Computed values

In2O3 (Pbcn, no. 60), applied [010]–[100] shear of +2.25% by DFT (PBE) -> electron effective mass m* 0.12 m₀ [lab value: unstrained In2O3 (Ia-3): electron mass = 0.3 m_e (density-of-states)]